According to DFT-PBEsol, BaSrCd₄As₄ in C2/m, monoclinic has an average distance from Ba to its 6 nearest neighbors of 3.231 Å and an average distance from Sr to its 6 nearest neighbors of 3.198 Å.